Q: What does r²SCAN give for As1 Ni6 Sb1 (P4/mmm)?
A: The total magnetic moment per atom is 0.13 μ_B/atom.

Q: What does r²SCAN give for Fe5 Ir2 Rh1 (I4/mmm)?
A: The total magnetic moment per atom is 2.32 μ_B/atom.

Task: estimate the r²SCAN result for W2Co3Rh3 (Pm).
Answer: total magnetic moment per atom 0.00 μ_B/atom

Task: estimate the r²SCAN result for Ba2 F8 Ir1 (C2/m).
Answer: total magnetic moment per atom 0.00 μ_B/atom